DFT results

When W incorporated at one Si lattice site in the uppermost plane of the Si-terminated (111) facet of C54 TiSi$_2$ (axes chosen so that a < b < c) is calculated with BEEF-vdW on rescaled rev-vdW-DF2 geometries (remark: the same calculation in rev-vdW-DF2 missed its lab check on pure metals; the clean surface is partly reconstructed), the energy to replace one silicon atom with tungsten using the elemental solids as reservoirs is 2.56 eV and the energy of segregation from the corresponding site 4.4 Å deep to this site (negative if favorable) is 0.60 eV.
We ran r2SCAN with semicore states on an O atom (bonded to 4 In at 2.06 to 2.28 Å) in amorphous In-Zn-O with In:Zn = 1:1 (non-defective cell, melt-quench realization 2) (remark: such values missed their lab check; a learned potential made the glass) and found that its C_Q (e²qQ/h) of ¹⁷O is 1.56 MHz.
We ran DFT-PBEsol on carbon replacing oxygen (C$_{O}$) in monoclinic HfO$_2$ [P2$_1$/c] (net defect charge +4, carbon displaced on relaxation to a quasi-interstitial position by the empty threefold oxygen site) and found that its on-site IFC of C (softest axis) is 5.6 eV/Å², its middle eigenvalue of the on-site force-constant matrix of C is 39.3 eV/Å² and its maximum principal value of the onsite force-constant tensor Φ$_{ii}$ of the carbon atom is 47.0 eV/Å².
We ran RPBE-D3//r2SCAN+rVV10 on N$_2$O/Si(111):H, with each top-layer Si bonded to a single H (coverage 0.87 per nm², reacted: split into N2 (unbound) and O (on Si), 1 N-O bond opened) (remark: not checked against measurements; other products may be lower) and found that its reaction energy for chemisorption from the gas, with reaction at the surface (negative = exothermic) is -3.18 eV.
When Ag substituting for Co at the Σ11 (113)[1-10] symmetric tilt grain boundary in fluorite CoSi2 (one solute atom per 0.94 nm²) is calculated with DFT-r2SCAN (remark: not checked against measurements; the host has moments that may be an artifact; the fracture surfaces are metastable), the effect of solute on work of separation, per solute atom, Rice-Wang (positive = cohesion-enhancing, negative = embrittling), ground-state solute site on either fracture surface is -1.71 eV, the areal change in separation energy caused by the solute, for the most favorable site on either fracture surface is -0.29 J/m2 and the surface binding energy of the solute with respect to a substitutional site in bulk CoSi$_2$, most stable site on either fracture surface, negative for binding is -2.51 eV.
When a Zr atom (bonded to 4 I, and to 3 O of the surface) of intact adsorbed ZrI4 on hydroxylated α-Al$_2$O$_3$(0001) slab carrying 15.3 bridging OH groups per square nanometer of surface (0.73 nm⁻² coverage) is calculated with r2SCAN on r2SCAN+rVV10 geometries, the ground-state QTAIM charge of Zr is 2.27 e, the final-state Bader charge of Zr, including the core-hole charge is 2.04 e and the adsorbate's uptake of Bader electrons in response to core ionisation (overstates the charge transfer) is 0.31.
When the reaction Ru(tmm)(CO)3 → Ru(tmm)(CO)2* + CO* (Ru(tmm)(CO)3 = tricarbonyl(trimethylenemethane)ruthenium) at a full inhibitor layer of ethanethiol (bound by EtSH → C2H5S* + ½ H2; 5.0 per nm²) on bare TiN(100) (1.78 nm² cell, gas at 10 Pa) is calculated with transition-state theory on rev-vdW-DF2//r2SCAN+rVV10 (remark: not checked against measurements; a higher saddle may lie on the way; from a constrained structure, not a true saddle; its electronic state is in doubt; the product can fall back, so it assumes a further step that takes 1 s; with estimated vibrations), the log10(r$_{net}$ / s⁻¹) per site at 150 °C, competing reactions neglected is -28.1, the log10(r$_{net}$ / s⁻¹) per site at 250 °C, competing reactions neglected is -25.3 and the log10(r$_{net}$ / s⁻¹) per site at 350 °C, competing reactions neglected is -23.4.
When an ordered monolayer of the carboxylic acid C13H10O2 (R-COOH → RCOO* + ½ H2, R = biphenyl-4-yl) on (110) face of bare molybdenum (1-molecule cell, 3.58 molecules/nm²) is calculated with BEEF-vdW on rev-vdW-DF2 geometries (remark: not checked against measurements), the surface work function prior to functionalisation is 4.79 eV.
We ran r2SCAN+rVV10//rev-vdW-DF2 on the reaction AlH(Me-amd)* → Al(Me-amd)* + H* on Al-terminated RuAl(100) (Me-amd: N,N'-dimethylacetamidinate) (remark: this method puts whole depositions too far uphill) and found that its reaction energy relative to isolated adsorbed species, without coadsorbate interactions is 0.82 eV.
When gaseous RuO(N(CH3)2)F3 is calculated with PW6B95-D3(BJ)//ωB97X-D3(BJ), the singlet–triplet splitting E(T) − E(S) is 33.6 kJ mol⁻¹.
We ran PBEsol + Boltzmann transport with a constant relaxation time on the Y-Ru compound Y$_3$Ru [Pnma] (relaxed using the r2SCAN functional, c the shortest axis and b the longest) (remark: the same calculation in r2SCAN missed its lab check on Hall coefficients for a constant mean free path) and found that its ordinary Hall effect (OHE) coefficient in a weak a-axis magnetic field at 295 K (negative for electrons) is -7.74 ×10⁻¹⁰ m³/C, its weak-field ordinary Hall coefficient at 295 K with the magnetic field along the b axis is -6.24 ×10⁻¹⁰ m³/C, its low-field ordinary Hall coefficient R$_H$ at 295 K for B ∥ c is 1.28 ×10⁻¹⁰ m³/C and its ordinary ⟨R$_H$⟩ (295 K, B → 0, orientation average) is -4.23 ×10⁻¹⁰ m³/C.
We ran r2SCAN+rVV10 on the reaction O-H* + Mo(NtBu)2(NMe2)2 → O-Mo(NtBu)(NHtBu)(NMe2)2* (Mo(NtBu)2(NMe2)2 = bis(tert-butylimido)bis(dimethylamido)molybdenum) on hydroxylated monoclinic ZrO$_2$ ($\bar{1}$11) surface with a bridging OH density of 4.5 nm⁻² (in-plane cell area 1.33 nm²) (remark: this method missed its lab check on barriers; includes a rearrangement of the surface) and found that its activation barrier relative to the adsorbed state is 0.32 eV.